ReOs in Pmma
functional: RPA@r2SCAN
ΔH_mix from the P63/mmc end members Re and Os: -110.2 meV/atom